First-principles data

[r2SCAN+rVV10 on rescaled PBEsol geometries] Co [No. 194], decohesion at a (0001) layer of tantalum atoms substituting for cobalt, 4.78 Ta per nm² or 1 per 4 primitive cells of the plane, neutral cell, cut between atomic planes 1.98 Å apart (remark: the same calculation in PBEsol missed its lab check): segregation energy per Ta atom from the bulk to the relaxed fracture surface (negative for an embrittler) = 0.04 eV, relative shift of the relaxed separation work from the pure-crystal value = 0.6 %
[r²SCAN] MoSi₂ [No. 139], decohesion at a (001) layer of tantalum atoms substituting for molybdenum, C11b structure, 2.44 Ta per nm² or 1 per 4 primitive cells of the plane, neutral cell, cut between atomic planes 1.33 Å apart, with Si outermost on both sides (remark: not checked against measurements): segregation energy per Ta atom from the bulk to the relaxed fracture surface (negative for an embrittler) = -0.31 eV, relative shift of the relaxed separation work from the pure-crystal value = -2.5 %, relaxed cleavage energy (sum over both faces) = 4.80 J m-2